First-principles data

| compound | system | functional | remark | bond length Si-N (the shortest at the defect) [Å] | net spin moment [μB] |
|---|---|---|---|---|---|
| β-silicon nitride | nearest-neighbor Hf_Si–Si_N pair, Cs-symmetric defect, net charge +3 | r2SCAN | further local modes may be missing | 1.661 | 0 |